First-principles data

ordered Ga₁.₅Al₀.₅O₃ (Cm, no. 8), biaxial ε_∥ = -0.5%, (001) plane
functional: GGA-PBEsol
hole effective mass (harmonic mean over directions): 3.073 m₀
strain-induced change in total energy: 0.630 meV atom⁻¹
avg. in-plane stress (+ = tension): -1.653 GPa

wurtzite magnesium oxide (P6₃mc, no. 186), cell parameters taken from ZnO
functional: GGA-PBEsol
hole effective mass (harmonic mean over directions): 1.039 m₀
Voigt–Reuss–Hill shear modulus: 49.01 GPa
Young's modulus (Voigt–Reuss–Hill average): 130.0 GPa
stiffness matrix element C11: 198.9 GPa
stiffness matrix element C12: 102.4 GPa
experiment: unstrained MgO (Fm-3m): Young's modulus = 303.4 GPa (ceramic); unstrained MgO (periclase, Fm-3m): shear modulus = 129.4 GPa

MgCdHF3 (Cmcm), +0.5% biaxial strain in the (001) plane
functional: GLLB-SC
remark: doubtful
hole effective mass (harmonic mean over directions): 1.662 m₀

ordered PbZr₀.₅Ti₀.₅O₃ (Pmm2, no. 25)
functional: r²SCAN
remark: doubtful
hole effective mass (harmonic mean over directions): 0.537 m₀

orthorhombic lanthanum dititanate (Cmc2₁, no. 36), biaxial ε_∥ = -1.5%, (001) plane
functional: rev-vdW-DF2
hole effective mass (harmonic mean over directions): 2.576 m₀
strain-induced change in total energy: 4.510 meV atom⁻¹
avg. in-plane stress (+ = tension): -3.953 GPa

lithium calcium germanate (Li₂CaGeO₄) (I4̄2m, no. 121), ε_biax = -1.5% in the (001) plane, all other strains zero
functional: GGA-PBEsol
hole effective mass (harmonic mean over directions): 2.529 m₀
strain-induced change in total energy: 4.856 meV atom⁻¹
avg. in-plane stress (+ = tension): -4.399 GPa

ScInO3 (P63/mmc), on the lattice of ScGaO3
functional: GGA-PBEsol
hole effective mass (harmonic mean over directions): 1.249 m₀

LaYAl₂O₆ (I4̄2m, no. 121)
functional: revTPSS
remark: doubtful
hole effective mass (harmonic mean over directions): 1.104 m₀

hafnium germanate (HfGeO₄) (Cmmm, no. 65)
functional: GGA-PBE
hole effective mass (harmonic mean over directions): 1.668 m₀

SnSi₅C₆ (Cm, no. 8)
functional: GGA-PBEsol
hole effective mass (harmonic mean over directions): 0.524 m₀

silica (SiO₂) (C222₁, no. 20)
functional: r²SCAN
remark: doubtful
hole effective mass (harmonic mean over directions): 2.609 m₀

ordered In₀.₂Al₀.₈N (R3̄m, no. 166), biaxial ε_∥ = -0.75%, (0001) plane
functional: AM05
hole effective mass (harmonic mean over directions): 0.682 m₀
strain-induced change in total energy: 1.918 meV atom⁻¹
avg. in-plane stress (+ = tension): -4.661 GPa

paraelectric lithium tantalate, P = 4 GPa
functional: GGA-PBE
remark: doubtful
hole effective mass (harmonic mean over directions): 0.774 m₀

ordered Hf₀.₇₅Zr₀.₂₅O₂ (Amm2, no. 38), cell parameters taken from Hf₃TiO₈
functional: GGA-PBEsol
hole effective mass (harmonic mean over directions): 1.125 m₀

tantalum nitride (TaN) (I4₁md, no. 109), biaxial ε_∥ = +1%, (001) plane
functional: GGA-PBEsol
hole effective mass (harmonic mean over directions): 0.182 m₀
strain-induced change in total energy: 5.592 meV atom⁻¹
avg. in-plane stress (+ = tension): 8.356 GPa

SrAg₂ZrSe₄ (Cmm2, no. 35)
functional: r²SCAN
remark: doubtful: it relaxed to a cell whose proportions differ from the given one's by over 8%
hole effective mass (harmonic mean over directions): 0.701 m₀
Voigt–Reuss–Hill shear modulus: 20.64 GPa
Young's modulus (Voigt–Reuss–Hill average): 53.74 GPa

cadmium metagermanate (CdGeO₃) (R3̄c, no. 167), biaxial ε_∥ = +2%, (0001) plane
functional: r²SCAN
hole effective mass (harmonic mean over directions): 2.078 m₀
strain-induced change in total energy: 11.82 meV atom⁻¹
avg. in-plane stress (+ = tension): 9.096 GPa

α-Ga₄GeO₈ (C2/m, no. 12)
functional: GGA-PBE
hole effective mass (harmonic mean over directions): 3.181 m₀

Pb₃Ti₂SiO₉ (P4/mmm, no. 123), P = 5 GPa
functional: GGA-PBEsol
hole effective mass (harmonic mean over directions): 0.395 m₀

ReVS₃Te (Pmn2₁, no. 31)
functional: PBE+D3(BJ)
remark: doubtful: the gap is so narrow that the bands may be inverted
hole effective mass (harmonic mean over directions): 1.369 m₀

LiHgAs₃O₆ (R3, no. 146)
functional: LDA
hole effective mass (harmonic mean over directions): 1.495 m₀

carbon dioxide (CO₂) (P6₂22, no. 180), P = 12 GPa
functional: AM05
remark: doubtful
hole effective mass (harmonic mean over directions): 1.591 m₀

sinoite (disilicon dinitride oxide), biaxial ε_∥ = -1.5%, (010) plane
functional: GGA-PBE
remark: doubtful
hole effective mass (harmonic mean over directions): 2.842 m₀
strain-induced change in total energy: 5.731 meV atom⁻¹

MgSnSiO₅ (Amm2, no. 38), uniaxial [001] strain of +2.4%
functional: r²SCAN+SOC
hole effective mass (harmonic mean over directions): 2.837 m₀
strain-induced change in total energy: 4.116 meV atom⁻¹
longitudinal stress in uniaxial tension (+) or compression (−): 4.871 GPa

Ga₂AlN₃ (P3m1, no. 156), biaxial ε_∥ = +2%, (0001) plane
functional: GGA-PBE
hole effective mass (harmonic mean over directions): 0.467 m₀
strain-induced change in total energy: 11.47 meV atom⁻¹
avg. in-plane stress (+ = tension): 8.011 GPa

MgInSe₂I (P2/m, no. 10)
functional: r²SCAN
hole effective mass (harmonic mean over directions): 0.466 m₀

scandium tantalate (ScTaO₄) (I4̄m2, no. 119), uniaxial [100] strain of +3%
functional: GGA-PBEsol
hole effective mass (harmonic mean over directions): 1.793 m₀
strain-induced change in total energy: 11.01 meV atom⁻¹
longitudinal stress in uniaxial tension (+) or compression (−): 9.062 GPa

arsenic telluride (As₂Te₃), sheet, biaxial in-plane strain ε = +2.4%
functional: r²SCAN
hole effective mass (harmonic mean over directions): 0.352 m₀
strain-induced change in total energy: 6.464 meV atom⁻¹
average in-plane stress σ_2D (+ tensile, − compressive): 1.002 N/m

ZnGeN2 (R-3m)
functional: PBE+D3
hole effective mass (harmonic mean over directions): 0.631 m₀
Voigt–Reuss–Hill shear modulus: 92.30 GPa
Young's modulus (Voigt–Reuss–Hill average): 239.8 GPa
stiffness matrix element C11: 419.5 GPa
stiffness matrix element C12: 117.6 GPa

AlB5N6 (R32), +2% biaxial strain in the (0001) plane, other dimensions held
functional: revPBE+D3(BJ)
hole effective mass (harmonic mean over directions): 1.019 m₀

cubic lead hafnate (Pm3̄m, no. 221), P = 3 GPa
functional: GLLB-SC
hole effective mass (harmonic mean over directions): 0.612 m₀

SrPbSn₂O₆ (I4̄2m, no. 121)
functional: GGA-PBE
hole effective mass (harmonic mean over directions): 1.291 m₀